Calculated properties

[r2SCANh] SrBe3O4 in P6322: formation energy = -3.00 eV per atom